1. TaSi (space group P213), (001) surface, 5.0 Å film: DFT-r2SCAN surface formation energy 2.2 J/m²
2. H1 Na1 Sb2 Sr3 (space group Immm, No. 71), (100) surface, 11.8 Å thick film: DFT (LDA) (remark: doubtful: it includes the strain energy of another functional's geometry) surface formation energy 1.0 J/m²
3. Br6 Ca1 Cs1 Sb1 (space group P312, No. 149), (11-20) surface, 14.7 Å thick film: DFT-PBEsol surface formation energy 0.2 J/m²
4. Ti2RuNi2Al5 (space group P4/mmm), (110) surface, 4.1 Å film: SevenNet-0 (machine-learned potential) surface formation energy 1.8 J/m²
5. B1 Mn1 Si1 (space group P21/m, No. 11), (010) surface, 4.3 Å thick film: DFT-r2SCAN (remark: doubtful) surface formation energy 2.1 J/m²
6. K2TeSe3 (space group P21/c), (001) surface, 12.5 Å film: DFT-PBEsol surface formation energy 0.1 J/m²
7. Al1 In2 N4 Sc1 (space group R3m, No. 160), (11-20) surface, 7.9 Å thick film: WC (remark: doubtful: it includes the strain energy of another functional's geometry) surface formation energy 2.1 J/m²
8. Rh3 Sn4 (space group R-3m, No. 166), (10-11) surface, 10.5 Å thick film: PET-OMAD-S (machine-learned potential) surface formation energy 1.0 J/m²
9. As1 C2 Hf4 In1 (space group P-6m2, No. 187), (11-20) surface, 5.0 Å thick film: PET-MAD-S 1.6 (machine-learned potential) surface formation energy 2.3 J/m²
10. Al2 Ba2 Pt1 (space group R-3m, No. 166), (11-20) surface, 6.4 Å thick film: DFT-r2SCAN (remark: doubtful: it includes the strain energy of another functional's geometry) surface formation energy 0.7 J/m²
11. ordered Zr0.6Ti0.4N (space group Immm, No. 71), (010) surface, 4.4 Å thick film: PET-MAD-S 1.6 (machine-learned potential) surface formation energy 1.5 J/m²
12. Ag1 In2 Sr1 (space group R-3m, No. 166), (11-20) surface, 9.3 Å thick film: PET-MAD-S 1.6 (machine-learned potential) surface formation energy 0.7 J/m²
13. HfTiNi2 (space group P21/m), (010) surface, 9.9 Å film: HISS (remark: doubtful: it includes the strain energy of another functional's geometry) surface formation energy 2.3 J/m²
14. ordered Cd0.8Hg0.2Se (space group I-4m2, No. 119), (100) surface, 8.6 Å thick film: DFT-PBEsol surface formation energy 0.3 J/m²
15. Ba1 La1 Te2 (space group R-3m, No. 166), (11-20) surface, 9.3 Å thick film: DFT-r2SCAN surface formation energy 0.6 J/m²
16. Ga1 O2 Tl1 (space group Ima2, No. 46), (010) surface, 8.0 Å thick film: DFT-HSE06 surface formation energy 0.7 J/m²
17. B2 C1 Rh2 Th1 (space group I4/mmm, No. 139), (100) surface, 5.8 Å thick film: DFT-r2SCAN surface formation energy 2.3 J/m²
18. Pb1 Se5 Sr4 (space group I4/m, No. 87), (100) surface, 4.9 Å thick film: DFT-PBEsol surface formation energy 0.6 J/m²
19. CdZn2Se3 (space group Cc), (010) surface, 6.1 Å film: mBEEF (remark: doubtful: it includes the strain energy of another functional's geometry) surface formation energy 0.4 J/m²
20. Cd2 Hg1 O3 (space group R-3m, No. 166), (11-20) surface, 3.4 Å thick film: vdW-DF2 surface formation energy 0.7 J/m²
21. B1 Ca1 Ru1 (space group P4/nmm, No. 129), (100) surface, 9.9 Å thick film: DFT-r2SCAN surface formation energy 1.4 J/m²
22. Ag1 Bi2 F1 S3 (space group P21/m, No. 11), (010) surface, 5.9 Å thick film: r2SCAN+D4 (remark: doubtful: it includes the strain energy of another functional's geometry) surface formation energy 0.5 J/m²
23. Br6 Cs2 Ta1 (space group P-3m1, No. 164), (0001) surface, 12.5 Å thick film: DFT (LDA) (remark: doubtful: it includes the strain energy of another functional's geometry) surface formation energy 0.1 J/m²
24. Al1 Nb1 Ru2 (space group P4/mmm, No. 123), (110) surface, 8.7 Å thick film: MACE-MPA-0 (machine-learned potential) surface formation energy 2.1 J/m²
25. C2 Ge1 Nb4 Sb1 (space group P-6m2, No. 187), (11-20) surface, 4.9 Å thick film: DFT-PBEsol surface formation energy 2.3 J/m²
26. Au4 In1 Sn2 (space group Pbam, No. 55), (010) surface, 15.6 Å thick film: DFT-r2SCAN surface formation energy 0.7 J/m²
27. Mg2Pd4Sn3 (space group C2/m), (001) surface, 9.1 Å film: HSE12 (remark: doubtful: it includes the strain energy of another functional's geometry) surface formation energy 1.0 J/m²
28. Ce1 Ru1 Si3 (space group I4mm, No. 107), (100) surface, 10.4 Å thick film: DFT-r2SCAN surface formation energy 1.5 J/m²
29. Pd4 Te1 (space group Fdd2, No. 43), (100) surface, 9.6 Å thick film: PET-OMat-S (machine-learned potential) surface formation energy 0.8 J/m²
30. Al1 Ta6 W5 (space group Immm, No. 71), (001) surface, 20.5 Å thick film: PET-OMat-S (machine-learned potential) surface formation energy 2.9 J/m²
31. Ga2GeTe (space group I-42d), (110) surface, 16.8 Å film: vdW-DF2 (remark: doubtful: it includes the strain energy of another functional's geometry) surface formation energy 0.4 J/m²
32. AuAg3 (space group Cmcm), (001) surface, 9.4 Å film: SevenNet-l3i5 (machine-learned potential) surface formation energy 0.7 J/m²